Calculated properties

Q: What does r²SCAN+rVV10 give for NiGe2Se4 (P2/m)?
A: The formation energy from the elements is -0.29 eV atom⁻¹.

Task: estimate the LDA result for PdSb6P (R-3m).
Answer: formation energy from the elements -0.03 eV atom⁻¹

Task: estimate the r²SCAN result for CdWN2 (P63/mmc).
Answer: formation energy from the elements -0.18 eV atom⁻¹

Q: What does r²SCAN+rVV10 give for BaBiPo8 (I4mm)?
A: The formation energy from the elements is -0.32 eV atom⁻¹.

Q: What does r²SCAN give for KIO4 (I41/a)?
A: The formation energy from the elements is -0.76 eV atom⁻¹.
Experimentally, it has a formation enthalpy of -467.2 kJ/mol (298 K).

Task: estimate the r²SCAN result for CaHgIn2 (Cmcm).
Answer: formation energy from the elements -0.42 eV atom⁻¹

Q: What does r²SCAN+rVV10 give for RaPd2P (P4/nmm)?
A: The formation energy from the elements is -0.81 eV atom⁻¹.

Q: What does LDA give for BiSiB3O8 (P21/c)?
A: The formation energy from the elements is -2.63 eV atom⁻¹.

Q: What does r²SCAN+rVV10 give for InAl2N3 (P63mc)?
A: The formation energy from the elements is -1.06 eV atom⁻¹.

Task: estimate the r²SCAN result for ScPO4 (Cmcm).
Answer: formation energy from the elements -3.10 eV atom⁻¹

Task: estimate the r²SCAN+rVV10 result for Tl4SeCl2 (Cc).
Answer: formation energy from the elements -0.84 eV atom⁻¹

Q: What does r²SCAN+rVV10 give for Tl5Se2Cl (P4/ncc)?
A: The formation energy from the elements is -0.63 eV atom⁻¹.
In experiments on Tl5Se2Cl (phase not stated), the formation enthalpy is -421.6 kJ/mol (298 K, EMF).